First-principles data

Compound & Space group & Functional & Total magnetic moment per atom [μB per atom] \\
\hline
rhombohedral MnZrO$_3$ & R$\bar{3}$ & r2SCAN+U & 0.00 \\
KZr2(AsO4)3 & R-3c & r2SCAN+rVV10 & 0.00 \\